[rev-vdW-DF2] the reaction AlH(CH3)2* → AlH(CH3)* + CH3* on Al-terminated RuAl(100) precovered with 5.6 Cl per nm², 1.07 nm² cell (remark: this method puts whole depositions too far uphill; the search may have missed a lower arrangement of the layer): ΔE of reaction with adsorbates at infinite separation = 0.10 eV
[RPBE//rev-vdW-DF2] reaction HI* → H* + I* on Rh(111) precovered with 1.9 (EtCp) per nm², 1.57 nm² of surface per periodic cell (remark: not checked against measurements): ΔE of reaction with adsorbates at infinite separation = -1.99 eV
[optB88-vdW//rev-vdW-DF2] MoO2I2* + BH2* → MoO2I* + BH2I* on Mo(111) (remark: this method puts whole depositions too far uphill; a bond is so stretched that an adsorbate may be little more than its pieces; a pose with a barely broken bond is lower): ΔE of reaction with adsorbates at infinite separation = 3.48 eV
[RPBE//rev-vdW-DF2] the reaction Cu(hfac)(vtms)* + H* → Cu(vtms)* + Hhfac* on Al/Cu-terminated η2-CuAl(001) (axes b < c < a), Hhfac: hexafluoroacetylacetone (enol), hfac: hexafluoroacetylacetonate, vtms: vinyltrimethylsilane, SiC5H12 (remark: this method puts whole depositions too far uphill): ΔE of reaction with adsorbates at infinite separation = -0.32 eV
[HSE06-D3(BJ)//r²SCAN+rVV10] GaP(110) surface without adsorbates, reaction Mg (adatom) + Ga (top layer) → Mg (top layer) + Ga (adatom) (an adatom's exchange into the top layer), cell cross-section 1.25 nm² parallel to the surface (remark: not checked against measurements): reaction energy = 0.05 eV
[PBE0-D3(BJ) on r²SCAN+rVV10 geometries] amorphous hydrogenated silicon carbide (a-SiC:H) containing 42 at.% hydrogen (Si40C44H60 model), reaction Si-CH3 + H2S → Si-SH + CH4 of one molecule with one Si-CH3 bond, arithmetic mean across 3 typical bonds (remark: the same calculation in r2SCAN+rVV10 missed its lab check on reaction energies; the glass is a bond-switching model): energy of reaction (referenced to the free gas and pristine glass, with the byproduct desorbed to the gas phase, negative when favorable) = -0.92 eV
[optB88-vdW//rev-vdW-DF2] dissociation of adsorbed C2H2 into 2 adsorbed CH on the Si-terminated Mo3Si(110) surface precovered with 17.7 Si per nm², 1.35 nm² of surface per periodic cell (remark: not checked against measurements; the surface itself rearranges; an adsorbed state may be short-lived; the search may have missed a lower arrangement of the layer): ΔE of reaction with adsorbates at infinite separation = -0.21 eV
[RPBE//rev-vdW-DF2] reaction Si2H6* → 2 SiH3* on Ni/Si-terminated NiSi(111) precovered with 0.6 iPr-dad per nm², 1.54 nm² cell, iPr-dad: 1,4-diisopropyl-1,4-diazabutadiene (remark: not checked against measurements; an adsorbed state may be short-lived): ΔE of reaction with adsorbates at infinite separation = -1.62 eV
[rev-vdW-DF2] the reaction Ni(Me-amd)2* → Ni(Me-amd)* + Me-amd* on Al-terminated Ni2Al3(10-11), Me-amd: N,N'-dimethylacetamidinate (remark: this method puts whole depositions too far uphill): ΔE of reaction with adsorbates at infinite separation = -1.15 eV
[rev-vdW-DF2 on r²SCAN+rVV10 geometries] Si2N2O (amorphous), reaction Si-N + HCl → Si-Cl + H-N of one molecule with one Si-N bond, minimum over the sampled bonds of this type (remark: the same calculation in r2SCAN+rVV10 missed its lab check on reaction energies; a learned potential made the glass): reaction energy ΔE referenced to the isolated molecule and the bare glass, negative if favorable = -1.03 eV
[PBE0-D3(BJ) on r²SCAN+rVV10 geometries] amorphous SrTiO3, reaction Sr-O + NH3 → Sr-NH2 + H-O of one molecule with one Sr-O bond, at one 2.5 Å bond picked as typical, with the attacked Sr bonded to 8 O, and the leaving O to 1 Ti and 4 Sr at angles of 87°, 95°, 104° and 105° to the bond (remark: the same calculation in r2SCAN+rVV10 missed its lab check on reaction energies; a learned potential made the glass; other bonds change too; the search is unsure in glasses with a metal; the attacked bond doesn't fully break): reaction energy ΔE referenced to the isolated molecule and the bare glass, negative if favorable = 0.94 eV
[r²SCAN+rVV10] otherwise H-covered Ge(001)-2×1, reaction SiH2CH3* + H* → SiH2* + CH4(g) (elimination from an adsorbed fragment; the group's CH3 leaves with the other site's H) at neighbouring atoms of two dimers in one row (Ge-SiH2CH3 and Ge-H), 2.56 nm² cell (remark: not checked against measurements): ΔE_r at the best site identified, products at infinite separation = 0.85 eV
[rev-vdW-DF2] decomposition of adsorbed HCHO to adsorbed HCO and adsorbed H on silicon-terminated HfSi(210) (indexed with b < c < a) (remark: not checked against measurements): ΔE of reaction with adsorbates at infinite separation = 0.21 eV
[r²SCAN+rVV10] otherwise adsorbate-free Si(001)-2×1 at +3.0% in-plane strain, reaction SiH3* → SiH2* + H* (decomposition of an adsorbed fragment; the group's H moves to a surface Si atom that is two bonds from its site) at the two atoms of one dimer (Si-SiH3 and Si-H), cell cross-section 2.51 nm² parallel to the surface (remark: not checked against measurements; a bare dimer is flat rather than buckled in some state; on this stretched face a flat dimer may be lower): reaction energy to the product, at the best site found = -0.86 eV
[RPBE//rev-vdW-DF2] reaction MoF2* + H* → MoF* + HF* on Si-terminated Mo5Si3(110) (remark: this method puts whole depositions too far uphill): ΔE of reaction with adsorbates at infinite separation = 0.69 eV
[ωB97M-V//r²SCAN+rVV10] hydroxylated (101) surface of α-cristobalite SiO2, 4.9 OH nm⁻², all single silanols, reaction O-H* + Mn(iPr-amd)2 → O-Mn(iPr-amd)* + HiPr-amd (first ligand exchange; iPr-amd = N,N'-diisopropylacetamidinato), cell cross-section 1.63 nm² parallel to the surface (remark: not checked against measurements; a second program differs on some of this step's energies): net reaction energy including product desorption, from separated reactants to separated products = -0.88 eV, E_rxn with the gaseous product still adsorbed, relative to the separated reactants = -1.82 eV, energy of desorption of the gaseous product = 0.94 eV
[rev-vdW-DF2//r²SCAN+rVV10] pristine Co(0001) surface, reaction SiH3* → SiH2* + H* (further dissociation; following SiH4 → SiH3* + H*; the grafted Si is bonded to three Co of the surface), cell cross-section 0.84 nm² parallel to the surface (remark: not checked against measurements): reaction energy = -0.13 eV, reaction energy to the product, at the best site found = -0.18 eV
[optB88-vdW//rev-vdW-DF2] step in which adsorbed AlCl2 and adsorbed NiCl2 react to give adsorbed AlCl3 and adsorbed NiCl on Al-terminated NiAl(100) (remark: this method puts whole depositions too far uphill): ΔE of reaction with adsorbates at infinite separation = -0.18 eV
[rev-vdW-DF2] the reaction SiH2I2* → SiHI2* + H* on Ru/Si-terminated CsCl-type RuSi(110) precovered with 3.1 PF3 per nm², 0.97 nm² cell (remark: not checked against measurements; it may split as it lands): ΔE of reaction with adsorbates at infinite separation = -0.90 eV
[r²SCAN+rVV10//rev-vdW-DF2] CC(O)CHC(CF2)O* → CCCHC(CF2)O* + O*, Al/Cu-terminated θ-CuAl2(101) (remark: not checked against measurements): ΔE of reaction with adsorbates at infinite separation = -0.86 eV
[rev-vdW-DF2] H2O* + O* -> 2 OH* on Ir(111), O precoverage 9.7 per nm², 1.03 nm² of surface per periodic cell (remark: not checked against measurements; the layer rearranges into a higher form than its reference, and a lower one may exist; the search may have missed a lower arrangement of the layer): ΔE of reaction with adsorbates at infinite separation = 0.12 eV
[RPBE//rev-vdW-DF2] the reaction SiCl2* → SiCl* + Cl* on Co/Si-terminated CoSi2(110) (remark: not checked against measurements): ΔE of reaction with adsorbates at infinite separation = -0.48 eV
[PBE0-D3(BJ) on r²SCAN+rVV10 geometries] La2O3 (amorphous), reaction La-O + H2O → La-OH + H-O of one molecule with one La-O bond, reaction at one typical 2.34 Å bond, where the attacked La has 7 O ligands and the departing O binds 4 La at 96°, 102° and 102° to that bond (remark: the same calculation in r2SCAN+rVV10 missed its lab check on reaction energies; a learned potential made the glass; other bonds change too; the search is unsure in glasses with a metal; the attacked bond doesn't fully break; the search may have missed a lower form): reaction energy ΔE referenced to the isolated molecule and the bare glass, negative if favorable = -0.45 eV
[RPBE//rev-vdW-DF2] elementary step AlH(CH3)2* → AlH(CH3)* + CH3* on CoAl(110) (Al/Co termination) precovered with 6.6 CH3 per nm², 0.91 nm² of surface per periodic cell (remark: this method puts whole depositions too far uphill; the layer rearranges into a higher form than its reference, and a lower one may exist): ΔE of reaction with adsorbates at infinite separation = 0.21 eV
[r²SCAN+rVV10//rev-vdW-DF2] the reaction SiH2Br2* → SiHBr2* + H* on W(110) (remark: not checked against measurements): ΔE of reaction with adsorbates at infinite separation = -0.30 eV
[rev-vdW-DF2] the reaction SiH3N(CH3)2* → N(CH3)2* + SiH3* on Si-terminated NbSi2(10-12) precovered with 13.7 Si per nm², 1.53 nm² cell (remark: not checked against measurements; the surface itself rearranges; the layer rearranges into a higher form than its reference, and a lower one may exist; the layer has a lower arrangement that the search missed): ΔE of reaction with adsorbates at infinite separation = -0.50 eV
[optB88-vdW//rev-vdW-DF2] the reaction ZrBr4* + SiCl3* → ZrBr3* + SiBrCl3* on Si-terminated ZrSi2(021) (axes c < a < b) (remark: this method puts whole depositions too far uphill): ΔE of reaction with adsorbates at infinite separation = 0.96 eV
[RPBE//rev-vdW-DF2] elementary step SiH3Cl* → SiH2Cl* + H* on the Si termination of tetragonal MoSi2(112) at 19.4 nm⁻² Mo precoverage, 1.24 nm² of surface per periodic cell (remark: not checked against measurements; an adsorbed state may be short-lived; it may split as it lands): ΔE of reaction with adsorbates at infinite separation = -2.24 eV
[rev-vdW-DF2//r²SCAN+rVV10] monoclinic HfO2(-111) with a hydroxylated surface: terminal OH 2.3 nm⁻², bridging OH 2.3 nm⁻², H2O 2.3 nm⁻², reaction O-H* + SiH2(NEt2)2 → O-SiH2(NEt2)* + HNEt2 (first ligand exchange), cell cross-section 1.31 nm² parallel to the surface (remark: not checked against measurements; other bonds change too): net reaction energy including product desorption, from separated reactants to separated products = -0.29 eV, E_rxn with the gaseous product still adsorbed, relative to the separated reactants = -0.66 eV, energy of desorption of the gaseous product = 0.37 eV
[RPBE//rev-vdW-DF2] the reaction H2* + Cl* → HCl* + H* on Si-terminated MnP-type RhSi(011) (axes b < a < c) precovered with 8.8 Cl per nm², 1.58 nm² cell (remark: not checked against measurements): ΔE of reaction with adsorbates at infinite separation = -0.06 eV
[rev-vdW-DF2//r²SCAN+rVV10] otherwise bare GaAs(110) with its in-plane lattice constants changed by −3.0%, reaction CH3* + H* → CH4(g) (recombinative desorption) at two bonded surface atoms (Ga-CH3 and As-H), cell cross-section 1.27 nm² parallel to the surface (remark: not checked against measurements): energy of reaction to the separated products = -0.37 eV, reaction energy, final state = products on the surface before desorption = -0.50 eV, energy of desorption of the gaseous product = 0.13 eV
[ωB97M-V//r²SCAN+rVV10] clean In2O3(111) surface of the bixbyite phase, ligand transfer O* + NbCl5 → O-NbCl4* + Cl*, which hands Cl to a top In atom (originally bonded to 5 O), simulation cell with a 1.78 nm² cross-section parallel to the surface (remark: not checked against measurements; a halogen has also taken the site of a surface O): E_rxn at the lowest-energy site found, separated reactants → product = -3.80 eV